Relaxed structures from a DFT study of these cases:
- an O vacancy with added 2 H near the interface of amorphous HfO2 on monolayer MoS2
- an O vacancy near the interface of amorphous HfO2 on monolayer MoS2

They can include metastable forms and reference structures, such as a clean host or a free molecule. Learned potentials proposed many of the starting structures, and made any amorphous part.

A periodic cell (H10Hf46Mo16O95S32, charge +2), relaxed in r2SCAN+rVV10:
199
Lattice="12.6898 0 0 0 10.9897 0 0 0 19.6023" pbc="T T T"
S 2.604 1.679 1.349
S 0.981 9.93 1.345
S 12.061 1.645 1.401
S 1.007 4.386 1.365
S 2.626 7.16 1.414
S 12.078 7.153 1.389
S 5.76 1.678 1.53
S 4.176 4.417 1.474
S 10.458 4.399 1.483
S 10.455 9.935 1.457
S 4.194 9.969 1.452
S 8.88 1.693 1.578
S 7.322 4.438 1.584
S 5.771 7.203 1.577
S 8.874 7.168 1.554
S 7.311 9.958 1.555
Mo 1.033 0.778 2.881
Mo 2.567 3.45 2.928
Mo 1.009 6.239 2.919
Mo 2.568 9.033 2.943
Mo 12.105 9.005 2.939
Mo 4.09 0.802 2.987
Mo 10.533 0.757 3.041
Mo 12.122 3.484 2.965
Mo 10.523 6.25 3.013
Mo 4.145 6.252 3.047
Mo 7.311 0.77 3.14
Mo 5.712 3.5 3.094
Mo 8.922 3.515 3.124
Mo 7.318 6.264 3.142
Mo 5.712 9.035 3.087
Mo 8.913 9.011 3.076
S 12.24 1.672 4.506
S 1.023 4.387 4.485
S 2.527 7.202 4.521
S 12.164 7.16 4.475
S 1.015 9.982 4.476
S 5.618 1.68 4.643
S 4.057 4.367 4.58
S 10.587 4.431 4.586
S 8.969 7.172 4.641
S 7.299 9.902 4.648
S 10.57 9.891 4.557
S 4.044 9.997 4.563
S 8.974 1.654 4.682
S 7.304 4.416 4.682
S 5.68 7.192 4.651
H 8.289 9.765 6.716
H 10.666 7.948 6.799
S 1.911 2.47 7.01
H 8.445 3.306 7.089
O 11.528 7.794 7.21
O 11.248 2.495 7.252
O 8.919 10.241 7.269
Hf 10.053 1.008 7.364
H 5.827 5.354 7.385
O 11.65 10.835 7.368
O 6.356 6.16 7.52
O 3.128 6.424 7.657
O 8.367 2.697 7.843
O 3.891 9.729 7.822
O 4.884 3.824 7.895
O 0.833 4.885 8.04
O 1.518 9.858 8.005
O 4.789 1.005 8.218
Hf 2.774 0.514 8.332
Hf 3.056 4.538 8.278
Hf 12.103 6.181 8.366
H 12.603 0.708 8.488
O 10.851 4.674 8.506
O 7.155 8.783 8.501
Hf 12.283 9.361 8.471
Hf 6.219 2.524 8.584
Hf 12.527 3.152 8.589
Hf 2.837 8.134 8.578
Hf 5.6 10.06 8.812
O 0.792 7.601 8.935
O 7.124 0.498 9.15
O 0.374 1.175 9.243
O 9.949 0.601 9.301
Hf 6.813 6.819 9.264
O 8.808 6.262 9.38
Hf 8.709 9.843 9.392
O 4.856 7.916 9.504
O 10.368 8.707 9.48
O 7.077 4.354 9.584
Hf 9.185 4.221 9.702
O 3.021 2.794 9.838
H 3.934 2.518 10.08
O 3.166 5.355 10.185
O 2.694 0.103 10.28
O 10.874 3.001 10.398
O 11.827 6.385 10.363
O 0.066 9.666 10.415
O 5.606 2.407 10.468
O 0.571 3.69 10.462
O 2.607 8.172 10.68
O 5.372 10.48 10.721
O 8.264 2.558 10.884
O 8.066 8.362 10.857
Hf 9.823 7.192 10.986
O 6.034 6.108 11.091
Hf 9.962 1.408 11.229
Hf 0.475 7.82 11.199
Hf 0.801 0.47 11.253
Hf 4.141 6.827 11.256
O 8.516 10.795 11.27
Hf 6.753 0.924 11.373
O 9.902 5.141 11.395
Hf 2.385 3.894 11.558
Hf 6.387 4.056 11.588
Hf 11.877 4.562 11.732
Hf 3.641 10.096 11.838
O 1.064 5.522 11.999
O 11.273 8.093 12.115
O 11.667 0.667 12.165
O 1.554 2.061 12.294
O 4.478 4.112 12.306
O 4.774 8.488 12.433
O 1.692 10.198 12.504
Hf 7.893 9.177 12.766
O 6.537 2.309 12.949
O 4.19 0.529 12.986
O 7.791 4.592 12.994
O 8.932 7.271 12.995
O 1.129 7.855 13.044
O 3.363 6.445 13.13
O 6.747 10.758 13.119
O 9.439 1.618 13.203
O 11.988 3.461 13.378
O 9.588 9.733 13.501
O 2.339 4.013 13.685
O 11.807 6.046 13.687
Hf 1.387 6.035 14.041
Hf 10.784 0.295 14.138
Hf 10.69 7.86 14.1
Hf 0.989 2.478 14.242
Hf 8.19 2.937 14.243
O 5.642 5.862 14.191
Hf 4.644 7.661 14.316
Hf 5.527 0.798 14.418
Hf 4.242 4.407 14.449
Hf 7.681 6.192 14.398
O 6.813 8.214 14.355
Hf 1.228 9.396 14.424
O 11.877 9.539 14.513
O 1.394 0.449 14.742
O 3.177 8.998 14.842
O 4.396 2.411 15.088
Hf 11.197 4.701 15.239
O 9.626 6.086 15.154
O 12.085 1.649 15.358
O 9.834 3.167 15.428
O 0.563 4.494 15.385
O 0.918 7.484 15.399
O 7.165 1.696 15.456
O 7.453 4.435 15.486
O 3.059 5.789 15.481
O 5.342 10.215 15.627
O 9.809 0.457 15.805
O 9.589 8.622 15.865
O 1.907 2.527 16.155
O 4.882 7.722 16.348
O 11.604 6.447 16.475
O 7.486 6.847 16.472
O 4.912 4.404 16.564
Hf 6.706 8.806 16.59
O 1.27 9.589 16.675
Hf 0.935 0.625 16.779
Hf 3.542 9.433 16.852
Hf 10.869 1.986 17.055
Hf 3.881 2.393 17.087
Hf 9.784 7.037 17.129
O 7.723 10.438 17.094
O 11.449 3.982 17.202
O 2.994 0.446 17.314
Hf 6.836 4.967 17.317
Hf 0.44 7.66 17.294
O 11.709 0.034 17.419
Hf 7.402 1.455 17.428
Hf 0.859 3.917 17.358
Hf 9.898 10.099 17.377
Hf 3.435 5.923 17.46
O 5.464 1.476 17.843
O 2.707 7.845 17.796
O 1.259 5.867 17.882
O 11.227 8.395 17.947
O 0.188 2.124 18.039
O 7.494 3.329 18.088
O 2.893 3.933 18.065
O 5.313 9.364 18.135
O 9.385 1.156 18.186
O 8.777 5.584 18.246
O 8.586 8.47 18.267
O 5.298 5.961 18.498
H 5.502 10.231 18.527
H 9.173 4.809 18.665
H 5.487 6.674 19.129
H 8.511 8.226 19.2

A periodic cell (H10Hf46Mo16O95S32, charge +2), relaxed in r2SCAN+rVV10:
199
Lattice="12.6898 0 0 0 10.9897 0 0 0 19.6023" pbc="T T T"
S 12.104 1.74 1.421
S 2.646 1.771 1.362
S 1.051 4.486 1.4
S 2.659 7.249 1.448
S 12.123 7.244 1.434
S 1.024 10.019 1.37
S 5.81 1.77 1.549
S 4.215 4.509 1.5
S 10.506 4.503 1.514
S 10.499 10.018 1.483
S 4.239 10.055 1.471
S 8.927 1.789 1.595
S 7.367 4.53 1.606
S 5.814 7.288 1.591
S 8.927 7.256 1.588
S 7.362 10.047 1.578
Mo 1.078 0.871 2.897
Mo 4.134 0.893 2.997
Mo 2.611 3.536 2.951
Mo 12.164 3.575 2.99
Mo 1.049 6.334 2.968
Mo 2.611 9.126 2.969
Mo 12.149 9.101 2.971
Mo 10.572 0.848 3.058
Mo 5.757 3.592 3.117
Mo 8.968 3.607 3.146
Mo 4.188 6.346 3.072
Mo 10.571 6.345 3.058
Mo 5.76 9.124 3.104
Mo 8.96 9.101 3.106
Mo 7.362 0.862 3.161
Mo 7.362 6.354 3.165
S 12.272 1.757 4.523
S 1.069 4.464 4.511
S 12.204 7.274 4.531
S 1.063 10.084 4.498
S 4.102 4.461 4.603
S 10.632 4.515 4.619
S 2.576 7.3 4.555
S 10.613 9.991 4.589
S 4.094 10.093 4.58
S 5.662 1.767 4.657
S 9.029 1.753 4.708
S 7.35 4.505 4.704
S 5.726 7.284 4.674
S 9.006 7.263 4.673
S 7.344 9.996 4.67
S 2.285 2.056 6.662
H 8.398 9.969 6.681
H 4.604 1.232 7.153
H 8.587 3.355 7.191
H 10.565 7.221 7.18
H 5.958 5.323 7.335
O 8.926 10.457 7.324
O 11.492 7.341 7.427
Hf 10.203 1.121 7.497
O 11.58 2.476 7.481
O 6.4 6.166 7.522
O 1.121 4.711 7.648
O 3.282 6.402 7.594
O 11.681 10.743 7.567
O 5.027 3.712 7.815
O 8.517 2.722 7.927
O 1.457 9.567 7.924
O 3.87 9.639 7.856
O 4.831 0.962 8.063
Hf 3.231 4.506 8.2
Hf 2.581 0.211 8.288
Hf 0.587 2.886 8.384
O 10.552 4.838 8.368
Hf 12.165 9.047 8.434
H 12.564 0.464 8.483
O 7.175 8.803 8.485
Hf 12.3 5.72 8.587
Hf 2.835 7.99 8.597
Hf 6.364 2.566 8.712
Hf 5.596 9.975 8.825
O 0.85 7.371 9.002
O 0.573 0.922 9.129
O 7.052 0.502 9.176
Hf 6.81 6.831 9.281
O 9.942 0.675 9.388
Hf 8.679 9.927 9.415
O 2.466 3.03 9.546
O 8.746 6.346 9.47
O 4.898 7.919 9.535
O 10.314 8.767 9.468
O 7.074 4.373 9.582
Hf 9.213 4.309 9.696
O 0.104 4.139 9.92
O 3.33 5.357 10.107
O 2.706 0.07 10.269
O 0.054 9.574 10.316
O 5.528 2.422 10.482
O 11.767 6.45 10.46
O 10.687 3.092 10.662
O 2.633 8.128 10.707
O 5.327 10.458 10.709
O 8.096 2.517 10.909
O 8.033 8.433 10.878
Hf 9.806 7.26 11.015
O 6.077 6.101 11.132
Hf 0.732 0.378 11.219
Hf 0.471 7.805 11.197
Hf 9.87 1.443 11.32
Hf 4.188 6.814 11.295
O 8.432 10.828 11.308
Hf 6.651 0.931 11.42
Hf 2.525 3.866 11.44
O 9.853 5.249 11.447
Hf 6.407 4.04 11.6
Hf 11.783 4.577 11.715
Hf 3.626 10.068 11.84
O 1.118 5.33 11.935
O 11.619 0.61 12.147
O 1.36 2.167 12.052
O 11.268 8.169 12.158
O 4.458 4.12 12.275
O 4.792 8.483 12.449
O 1.643 10.14 12.46
Hf 7.862 9.191 12.792
O 4.156 0.523 12.98
O 6.463 2.315 13.011
O 7.79 4.559 13.027
O 8.899 7.293 13.018
O 1.137 7.78 13.031
O 3.359 6.421 13.134
O 6.694 10.753 13.161
O 9.4 1.599 13.283
O 11.917 3.443 13.387
O 9.563 9.734 13.525
O 11.8 6.017 13.62
O 2.372 3.907 13.656
Hf 1.395 5.961 13.998
Hf 10.676 7.835 14.11
Hf 10.779 0.26 14.156
Hf 0.938 2.48 14.161
O 5.622 5.835 14.184
Hf 8.143 2.916 14.3
Hf 4.638 7.643 14.329
Hf 7.657 6.178 14.406
O 6.779 8.2 14.383
Hf 1.21 9.344 14.401
Hf 5.484 0.776 14.454
Hf 4.233 4.364 14.464
O 11.863 9.499 14.559
O 1.329 0.437 14.651
O 3.174 9.008 14.811
O 4.375 2.385 15.12
O 9.596 6.043 15.137
Hf 11.174 4.67 15.191
O 0.546 4.462 15.33
O 12.06 1.65 15.355
O 0.972 7.431 15.367
O 7.118 1.666 15.505
O 9.794 3.154 15.467
O 7.408 4.422 15.513
O 3.029 5.715 15.473
O 5.313 10.193 15.664
O 9.791 0.434 15.815
O 9.538 8.6 15.871
O 1.873 2.499 16.11
O 11.585 6.491 16.352
O 4.845 7.69 16.35
O 7.463 6.825 16.482
O 4.887 4.39 16.585
Hf 6.688 8.783 16.614
O 1.251 9.574 16.62
Hf 0.892 0.619 16.719
Hf 3.514 9.417 16.841
Hf 10.838 1.983 17.054
Hf 3.837 2.364 17.104
Hf 9.769 7.012 17.114
O 7.696 10.418 17.122
O 11.438 3.999 17.169
Hf 0.425 7.642 17.245
O 2.951 0.426 17.288
Hf 0.838 3.893 17.311
Hf 6.807 4.955 17.344
O 11.691 0.016 17.407
Hf 9.877 10.08 17.38
Hf 7.358 1.432 17.477
Hf 3.405 5.901 17.453
O 1.219 5.846 17.841
O 2.67 7.827 17.777
O 5.415 1.458 17.881
O 11.211 8.355 17.934
O 0.158 2.113 18.005
O 7.456 3.312 18.117
O 2.85 3.911 18.06
O 9.364 1.141 18.193
O 5.275 9.316 18.15
O 8.761 5.569 18.251
O 8.573 8.442 18.271
O 5.261 5.964 18.511
H 5.464 10.168 18.57
H 9.158 4.803 18.683
H 5.442 6.69 19.129
H 8.514 8.185 19.202

A periodic cell (H10Hf46Mo16O95S32, charge +4), relaxed in HSE06+D3(BJ):
199
Lattice="12.6898 0 0 0 10.9897 0 0 0 19.6023" pbc="T T T"
S 7.662 1.478 1.53
S 9.281 4.202 1.537
S 1.353 6.971 1.536
S 7.663 6.968 1.507
S 10.865 6.953 1.495
S 2.934 9.745 1.548
S 9.27 9.746 1.513
S 12.472 9.747 1.508
S 1.348 1.485 1.581
S 4.493 1.489 1.575
S 10.875 1.489 1.564
S 2.917 4.221 1.596
S 6.076 4.214 1.55
S 12.462 4.206 1.553
S 4.483 6.99 1.568
S 6.074 9.745 1.555
Mo 9.258 6.057 3.037
Mo 7.672 8.801 3.041
Mo 10.874 8.801 3.012
Mo 2.92 0.565 3.118
Mo 6.092 0.569 3.099
Mo 9.256 0.569 3.059
Mo 12.451 0.554 3.099
Mo 1.338 3.308 3.13
Mo 4.51 3.314 3.117
Mo 7.683 3.309 3.067
Mo 10.86 3.321 3.096
Mo 2.922 6.064 3.107
Mo 6.093 6.063 3.069
Mo 12.447 6.058 3.058
Mo 1.344 8.806 3.063
Mo 4.508 8.817 3.095
S 10.834 6.976 4.549
S 9.277 9.685 4.529
S 7.684 1.486 4.615
S 10.825 1.467 4.612
S 6.121 4.243 4.61
S 9.257 4.247 4.606
S 12.434 4.258 4.627
S 1.325 6.983 4.614
S 4.525 6.982 4.623
S 7.689 6.983 4.582
S 2.914 9.705 4.629
S 6.115 9.713 4.622
S 12.442 9.69 4.572
S 1.33 1.466 4.661
S 4.512 1.478 4.652
S 2.93 4.243 4.67
H 11.307 7.981 6.576
H 8.92 9.969 6.65
H 4.903 3.172 6.953
H 8.854 3.379 7.091
H 6.256 5.466 7.196
O 12.04 7.901 7.195
O 11.959 10.872 7.202
O 9.134 10.596 7.348
Hf 10.528 1.098 7.423
O 11.78 2.739 7.419
H 11.348 3.657 7.549
O 6.632 6.282 7.526
O 3.398 6.568 7.613
O 5.168 3.779 7.66
O 8.854 2.785 7.857
O 4.249 9.864 7.859
O 1.214 4.843 8.022
O 1.889 9.931 7.957
O 2.596 2.662 8.129
O 5.149 1.137 8.234
Hf 3.303 4.734 8.21
O 10.975 4.916 8.253
Hf 12.481 6.21 8.297
Hf 3.075 0.603 8.392
O 7.522 8.92 8.537
Hf 12.66 9.544 8.491
Hf 3.153 8.278 8.553
Hf 6.677 2.499 8.72
Hf 0.643 2.919 8.792
Hf 5.967 10.195 8.81
O 1.108 7.71 8.916
O 7.497 0.659 9.196
Hf 7.121 6.97 9.241
O 10.451 0.64 9.345
O 0.966 1.039 9.302
Hf 9.106 9.948 9.433
O 7.4 4.35 9.534
O 9.062 6.339 9.452
O 5.195 8.007 9.484
O 10.732 8.779 9.453
Hf 9.535 4.34 9.654
O 3.643 5.111 10.117
O 3.216 0.209 10.297
O 11.331 3.128 10.335
O 12.233 6.356 10.292
O 5.983 2.469 10.543
O 1.105 3.673 10.536
O 0.48 9.7 10.469
O 2.942 8.111 10.612
O 5.855 10.503 10.746
O 8.677 2.661 10.87
O 8.465 8.476 10.878
O 6.367 6.157 11.034
Hf 10.177 7.25 10.978
Hf 10.376 1.545 11.232
Hf 4.499 6.914 11.238
Hf 0.837 7.83 11.166
Hf 1.216 0.485 11.287
O 8.919 10.92 11.275
O 10.306 5.208 11.367
Hf 7.138 1.005 11.469
Hf 6.773 4.13 11.61
Hf 12.274 4.612 11.731
Hf 2.842 3.962 11.754
Hf 4.132 10.23 11.896
O 1.49 5.537 12.008
O 11.658 8.09 12.075
O 12.099 0.783 12.158
O 2.083 2.116 12.31
O 4.879 4.124 12.38
O 5.116 8.507 12.414
O 2.196 10.248 12.511
Hf 8.302 9.248 12.791
O 4.745 0.675 12.952
O 6.974 2.405 12.996
O 8.185 4.675 12.999
O 9.322 7.346 12.993
O 1.509 7.906 13.014
O 3.74 6.456 13.074
O 9.859 1.713 13.194
O 7.203 10.842 13.198
O 12.432 3.496 13.341
O 10.017 9.79 13.473
O 12.214 6.081 13.668
O 2.747 4.082 13.776
Hf 11.186 0.365 14.126
Hf 1.771 6.11 14.054
Hf 11.094 7.929 14.08
O 6.041 5.91 14.18
Hf 1.388 2.511 14.266
Hf 8.603 3.03 14.274
Hf 5.008 7.675 14.326
O 7.176 8.274 14.335
Hf 8.08 6.271 14.41
Hf 1.634 9.444 14.408
Hf 5.986 0.892 14.502
Hf 4.67 4.465 14.529
O 12.288 9.608 14.455
O 1.778 0.495 14.738
O 3.586 9.061 14.832
O 10.038 6.173 15.144
O 4.799 2.461 15.154
Hf 11.601 4.782 15.256
O 12.482 1.706 15.357
O 10.256 3.248 15.422
O 0.959 4.552 15.39
O 1.294 7.554 15.386
O 7.584 1.8 15.518
O 7.854 4.522 15.5
O 3.498 5.927 15.46
O 5.723 10.308 15.664
O 10.214 0.522 15.787
O 10.028 8.688 15.849
O 2.28 2.562 16.167
O 5.271 7.803 16.339
O 12.009 6.493 16.491
O 7.876 6.933 16.456
O 5.304 4.504 16.585
Hf 7.08 8.887 16.598
O 1.668 9.637 16.664
Hf 1.31 0.67 16.787
Hf 3.922 9.482 16.858
Hf 11.264 2.048 17.057
Hf 4.257 2.409 17.139
Hf 10.195 7.109 17.132
O 8.11 10.519 17.087
O 11.847 4.036 17.204
O 3.365 0.497 17.345
Hf 7.238 5.063 17.334
Hf 0.837 7.711 17.299
Hf 10.277 10.17 17.346
O 12.089 0.091 17.412
Hf 1.241 3.962 17.359
Hf 7.788 1.537 17.509
Hf 3.825 5.979 17.475
O 3.091 7.893 17.809
O 5.846 1.543 17.911
O 1.661 5.908 17.871
O 0.56 2.172 18.042
O 11.63 8.446 17.952
O 7.865 3.422 18.112
O 3.281 3.982 18.051
O 5.681 9.42 18.138
O 9.772 1.226 18.182
O 9.173 5.659 18.228
O 8.971 8.525 18.227
O 5.696 6.062 18.51
H 5.858 10.278 18.542
H 9.546 4.893 18.672
H 5.862 6.789 19.114
H 8.845 8.403 19.171

A periodic cell (H10Hf46Mo16O95S32, charge +2), relaxed in HSE06+D3(BJ):
199
Lattice="12.6898 0 0 0 10.9897 0 0 0 19.6023" pbc="T T T"
S 7.731 1.4 1.534
S 6.147 4.142 1.548
S 9.347 4.131 1.543
S 1.415 6.891 1.545
S 7.733 6.892 1.525
S 10.931 6.879 1.514
S 9.339 9.663 1.537
S 12.533 9.658 1.522
S 1.407 1.4 1.571
S 4.562 1.405 1.565
S 10.936 1.406 1.567
S 2.985 4.142 1.586
S 12.523 4.134 1.554
S 4.552 6.914 1.58
S 3.001 9.657 1.551
S 6.148 9.655 1.562
Mo 10.941 8.721 3.038
Mo 2.987 0.485 3.107
Mo 6.157 0.489 3.095
Mo 9.322 0.492 3.072
Mo 12.513 0.472 3.1
Mo 1.403 3.228 3.118
Mo 4.578 3.232 3.107
Mo 7.746 3.234 3.069
Mo 10.928 3.24 3.098
Mo 2.988 5.981 3.107
Mo 6.161 5.981 3.079
Mo 9.328 5.98 3.054
Mo 12.514 5.977 3.072
Mo 1.412 8.724 3.072
Mo 4.576 8.738 3.103
Mo 7.74 8.722 3.063
S 1.395 1.385 4.642
S 4.576 1.4 4.643
S 7.742 1.411 4.617
S 10.894 1.391 4.621
S 6.178 4.156 4.618
S 9.325 4.163 4.611
S 12.504 4.169 4.631
S 1.399 6.9 4.623
S 4.589 6.898 4.628
S 7.753 6.899 4.6
S 10.907 6.897 4.575
S 2.982 9.635 4.633
S 6.176 9.641 4.633
S 9.345 9.614 4.556
S 12.515 9.61 4.592
S 3.002 4.152 4.654
H 8.989 10.085 6.65
H 11.363 7.341 6.849
H 9.014 3.404 7.115
H 2.363 2.041 7.345
O 11.879 10.64 7.284
O 9.123 10.745 7.336
O 12.055 2.525 7.369
H 6.326 5.431 7.399
O 12.164 7.448 7.373
Hf 10.674 1.15 7.5
O 6.665 6.317 7.573
O 3.598 6.671 7.557
O 1.628 4.646 7.683
O 5.274 3.871 7.788
O 4.248 9.795 7.843
O 8.945 2.824 7.887
O 1.859 9.747 7.974
Hf 3.614 4.854 8.218
O 5.023 1.126 8.288
Hf 3.015 0.424 8.352
O 11.107 4.919 8.428
Hf 12.593 9.249 8.42
Hf 0.893 2.864 8.461
O 7.501 9.002 8.49
Hf 6.598 2.618 8.639
Hf 0.122 5.835 8.591
Hf 3.226 8.218 8.669
Hf 5.929 10.249 8.838
O 1.278 7.505 9.086
O 7.429 0.699 9.189
O 1.108 1.095 9.273
Hf 7.175 7.074 9.265
O 10.422 0.71 9.405
O 9.081 6.38 9.418
O 10.673 8.823 9.392
Hf 9.069 10.043 9.388
O 7.448 4.35 9.542
O 3.15 3.057 9.605
Hf 9.586 4.369 9.63
O 5.234 8.056 9.571
H 3.974 2.543 9.669
O 0.743 4.186 10.028
O 3.588 5.54 10.122
O 3.157 0.104 10.291
O 12.182 6.502 10.439
O 0.421 9.694 10.355
O 5.896 2.538 10.49
O 11.145 3.171 10.575
O 3.025 8.26 10.792
O 8.426 8.517 10.83
O 5.772 10.563 10.77
Hf 10.178 7.324 10.939
O 8.546 2.644 10.974
O 6.455 6.207 11.048
Hf 1.134 0.484 11.223
Hf 0.842 7.915 11.212
Hf 10.282 1.552 11.303
Hf 4.573 6.921 11.325
O 8.828 10.928 11.271
Hf 7.069 1.071 11.421
O 10.233 5.312 11.388
Hf 2.812 4.048 11.532
Hf 6.787 4.163 11.553
Hf 12.162 4.667 11.691
Hf 4.037 10.152 11.872
O 1.455 5.507 12.001
O 1.78 2.296 12.083
O 11.609 8.234 12.101
O 12.026 0.751 12.172
O 4.811 4.327 12.231
O 5.221 8.568 12.462
O 2.066 10.261 12.492
Hf 8.233 9.298 12.753
O 4.549 0.617 13.011
O 6.824 2.453 12.998
O 8.144 4.691 13.013
O 9.257 7.399 12.974
O 1.469 7.912 13.061
O 3.719 6.567 13.172
O 7.125 10.897 13.165
O 9.786 1.703 13.267
O 12.3 3.574 13.371
O 9.929 9.837 13.494
O 2.745 4.046 13.656
O 12.159 6.15 13.66
Hf 1.748 6.109 14.038
Hf 11.147 0.37 14.139
Hf 11.025 7.962 14.055
Hf 1.302 2.59 14.17
O 5.996 5.975 14.181
Hf 8.521 3.039 14.27
Hf 5.023 7.778 14.345
Hf 5.881 0.899 14.444
Hf 8.04 6.3 14.396
O 7.174 8.326 14.38
Hf 1.577 9.47 14.41
Hf 4.611 4.509 14.462
O 12.229 9.612 14.505
O 1.688 0.549 14.671
O 3.535 9.103 14.827
O 4.761 2.519 15.108
O 9.986 6.205 15.133
Hf 11.543 4.799 15.203
O 12.425 1.764 15.34
O 0.913 4.563 15.327
O 10.17 3.286 15.435
O 1.302 7.558 15.399
O 7.505 1.806 15.504
O 7.798 4.55 15.493
O 3.388 5.821 15.491
O 5.688 10.296 15.634
O 10.166 0.55 15.803
O 9.96 8.723 15.867
O 2.239 2.602 16.102
O 5.219 7.816 16.367
O 11.969 6.522 16.47
O 7.83 6.953 16.466
O 5.265 4.528 16.569
Hf 7.048 8.915 16.602
O 1.623 9.684 16.645
Hf 1.266 0.727 16.728
Hf 3.869 9.513 16.851
Hf 11.212 2.086 17.039
Hf 4.217 2.462 17.083
Hf 10.157 7.134 17.12
O 8.065 10.541 17.124
O 11.815 4.069 17.161
O 3.324 0.539 17.286
Hf 1.204 3.989 17.304
Hf 7.191 5.083 17.322
Hf 0.798 7.73 17.281
O 12.054 0.133 17.398
Hf 10.243 10.198 17.352
Hf 7.739 1.565 17.481
Hf 3.778 5.989 17.463
O 3.036 7.917 17.8
O 5.793 1.576 17.88
O 1.612 5.923 17.866
O 11.591 8.475 17.945
O 0.535 2.212 18.01
O 3.233 3.996 18.037
O 7.818 3.443 18.11
O 5.621 9.492 18.129
O 9.728 1.269 18.181
O 9.142 5.675 18.22
O 8.937 8.54 18.242
O 5.651 6.058 18.512
H 5.795 10.373 18.484
H 9.514 4.903 18.653
H 5.809 6.766 19.14
H 8.822 8.412 19.185
